Simulation summary

At the DFT (r2SCAN) level, MoNi14Ga (P4/mmm) shows an average Bader volume of Mo of 12.7 Å³, an average Bader volume of Ni of 10.8 Å³ and an average Bader volume of Ga of 10.8 Å³.